PBE predicts that Ca<sub>2</sub>WN<sub>2</sub> [#12] ((100) plane strained biaxially by +3%) has a longest Ca–X distance (X = first-shell neighbor) of 2.751 Å and an ε<sub>⊥</sub> (normal to the (100) plane) of -0.967 %.